Simulation summary

According to r2SCAN meta-GGA, Na3LuF6 (space group R3) has a formation energy of -3.53 eV per atom. At the r2SCAN meta-GGA level, Zr48Sc16C (space group I4/mmm, #139) (treated as non-magnetic) shows a formation energy of 0.04 eV per atom.